## β-Si3N4(0001) with 6.0 NH2 and 6.0 NH per nm², band of the symmetric N-H stretch of weakly hydrogen-bonded NH2 bonded to Hf and Si (2 modes per cell) at the reacting site after the step N-H* + N-HfCl3* → (N)2HfCl2* + HCl (earlier: HfCl4 binds at N-H and loses Cl as HCl), 1.5 nm² cell
rev-vdW-DF2 results
remark: such values missed their lab check in r2SCAN+rVV10; the product may have lower forms
harmonic wavenumber (intensity-weighted mean): 3292 cm-1

## pristine Mo(110), band of the in-plane vibration of H bonded to three Mo (mixed with the up-and-down vibration of H bonded to three Mo; 2 modes per cell) at the reacting site after the step SiH4 → SiH3* + H*, cell area 1.1 nm²
r²SCAN+rVV10 results
remark: such values missed their lab check in r2SCAN+rVV10; the product may have lower forms
harmonic wavenumber (intensity-weighted mean): 768 cm-1
harmonic wavenumber with D in place of H: 543 cm-1